a Si dangling bond (backed by two Si and one O) with added F near the interface of SiO2 on Si(001) (model 3) (0.8 Å into the Si from interface 2) was studied in r²SCAN (remark: one site in one model; the site was built around H, so may be tight; a lower structure may be missing; not checked against measurements), where its energy gained on binding F from an interstitial site 8.1 Å deep in the Si (positive if bound), with E_F at the Si valence-band maximum equals 2.28 eV, its binding energy E_b vs. F_i located 8.1 Å into the Si (E_F at mid-gap of Si, positive = bound) equals 2.93 eV and its binding energy E_B in the n-type limit (E_F at the Si CBM, reference: F interstitial 8.1 Å into the Si, positive means bound) equals 3.12 eV.